Computed values

Si3Ge:Al (P-4m2, [Al] = 1.9×10²⁰ cm⁻³, 0.521% of Si sites), ordered alloy, neutral dopants (periodic supercell), site neighbored by 2 Si and 2 Ge, pristine r2SCAN lattice, site symmetry mm2, spin-orbit coupling excluded
functional: LAK on r2SCAN geometries
remark: not checked against measurements; another form is close in energy, and other methods may prefer it
change in VBM energy due to doping, with the host atom cores as reference: 0.049 eV
band-unfolding weight of the VBM state: 91 %
projection of the VBM state onto Al: 1.3 %
ΔE_C on doping (host-core aligned): 0.013 eV
band-unfolding weight of the CBM state: 99 %
percentage contribution of aluminum to the conduction band minimum (CBM): 0.2 %

sodium-doped CdTe (F-43m) with a dopant concentration of 2.3×10²⁰ atoms/cm³ (1.56% of the cadmium replaced), periodic impurity array (q = 0), undoped r2SCAN+rVV10 latt. params., w/o SOC
functional: r2SCAN
remark: not checked against measurements
change in VBM energy due to doping, with the host atom cores as reference: 0.029 eV
band-unfolding weight of the VBM state: 96 %
projection of the VBM state onto Na: 0.1 %
ΔE_C on doping (host-core aligned): 0.046 eV
band-unfolding weight of the CBM state: 98 %
percentage contribution of sodium to the conduction band minimum (CBM): 0.1 %

heavily tantalum-doped β-Ga2O3 (C2/m) with dopants occupying 4.17% of the gallium sites (1.6×10²¹ atoms/cm³), ordered array of neutral impurities, 6 nearest-neighbor O, pure host's r2SCAN lattice, local symmetry C_s, spin-orbit coupling neglected
functional: HSE06 on r2SCAN geometries
remark: not checked against measurements
change in VBM energy due to doping, with the host atom cores as reference: -0.076 eV
band-unfolding weight of the VBM state: 94 %
projection of the VBM state onto Ta: 0.0 %
ΔE_C on doping (host-core aligned): -0.099 eV
band-unfolding weight of the CBM state: 90 %
percentage contribution of tantalum to the conduction band minimum (CBM): 4.3 %

InGaZnO4 (space group R3m) with 6.25% Ta substitution on the Zn sublattice (7.7×10²⁰ cm⁻³), Ga/Zn layer-ordered crystal, periodic neutral dopants on C_s sites, pristine r2SCAN cell, no SOC
functional: TASK on r2SCAN geometries
remark: not checked against measurements
change in VBM energy due to doping, with the host atom cores as reference: -0.073 eV
band-unfolding weight of the VBM state: 76 %
projection of the VBM state onto Ta: 0.1 %
ΔE_C on doping (host-core aligned): -0.144 eV
band-unfolding weight of the CBM state: 98 %
percentage contribution of tantalum to the conduction band minimum (CBM): 0.5 %